Computed values

We ran DFT (LDA) on Cd3Se2Te2Zn in Amm2 (remark: doubtful: the gap is so narrow that the bands may be inverted) and found that its direction-averaged hole mass mh (harmonic mean) is 0.071 m_e.

We ran DD-PBE0+SOC on Bi2GeTe4 in R-3m (-0.5% uniaxial strain along [0001]) (remark: doubtful: the gap is so narrow that the bands may be crossed or inverted) and found that its computed smallest direct gap is 0.062 eV. When unstrained Bi2GeTe4 (R-3m) is measured, the band gap is 0.18 eV.

When InN2Sc in R-3m is calculated with DFT (PBEsol), the bulk modulus B0 is 196 GPa.

We ran GAM on AlSe in R-3m and found that its computed smallest direct gap is 2.112 eV.

When Al2O6ScY in R-3 is calculated with DFT (PBEsol), the relative permittivity εr (electronic contribution, averaged over directions) is 3.796, the directionally averaged long-wavelength refractive index is 1.948 and the birefringence Δn (ne − no) is 0.016.

We ran DFT (r2SCAN) on Cd2Mg5Te7 in R3m (remark: without LO-TO splitting) and found that its highest optical phonon frequency at Γ is 282 cm-1.

When AgF8LaMg2 in I4/mmm is calculated with RS-DDH, the computed smallest direct gap is 7.402 eV.

We ran DFT (r2SCAN) on AlGaInP3 in Cm and found that its average volume per atom is 22 A^3/atom.

We ran vdW-DF3-opt1 on Pt5Ta in C2/m and found that its electronic DOS in a window of about ±0.2 eV centered on the Fermi energy is 0.664 states/eV per atom.

We ran DFT (PBEsol) on Au3Li in P4/mmm (on the lattice of Au3Zn) (remark: doubtful) and found that its Fermi velocity averaged over the Fermi surface is 8.975 10⁵ m/s.

When MgP3SbSi2Zn in P1 is calculated with DFT (PBEsol), the average volume per atom is 22 A^3/atom.

We ran DFT (r2SCAN) on Cd3PbS2Te2 in P3m1 (on the lattice of HgCd3S2Te2) and found that its lowest Γ-point phonon frequency excluding acoustic modes (imaginary reported as negative) is -25.66 cm-1.

We ran DFT (PBEsol) on RbNaMgO2 in C2/c (at 10 GPa) and found that its static relative permittivity is 9.

We ran DFT (PBEsol) on AgCuScSn in F-43m (remark: without LO-TO splitting) and found that its highest optical phonon frequency at Γ is 205 cm-1.

When Al3Ni5 in Cmmm is calculated with DFT (PBEsol), the average volume per atom is 11 A^3/atom.

We ran DFT (r2SCAN) on GaN5Sc4 in I4/m and found that its average volume per atom is 11 A^3/atom.